DFT results

ordered In2S1.5Se1.5 (100) surface (C2), 9.8 Å slab by PBEsol → surface energy γ 0.35 J m-2
ZnPt5Rh4 (110) surface (P4/mmm), 3.9 Å slab by TM (remark: doubtful: it includes the strain energy of another functional's geometry) → surface energy γ 2.61 J m-2
beta-PbO2 (P4_2/mnm), substitutional Rh impurity at the Pb site, 1 out of 8 by PBEsol (remark: doubtful: the moment doesn't fit the electron count, so bands are partly filled on this k-mesh) → total spin moment ms of the cell 1.263 Bohr magnetons, maximum local spin moment 0.628 Bohr magnetons
Cd3PbS4 (010) surface (Cm), 8.4 Å slab by r2SCAN → EA 3.56 eV
Cr5V4 (I4/mmm) by r2SCAN+rVV10 → ΔHf 0.07 eV atom⁻¹
HfS3 (P2_1/m), substitutional Zn impurity at the S site (site 2 of 3), 1 out of 24 by optB88-vdW (remark: doubtful: it includes the strain energy of another functional's geometry) → substitutional energy 0.99 eV
Zr2CaSrN4 (Imma) by PBEsol → ΔHf -1.32 eV atom⁻¹
Fe2RuZr3 (101) surface (P4/mmm), 12.0 Å slab by r2SCAN (remark: doubtful) → WF 3.54 eV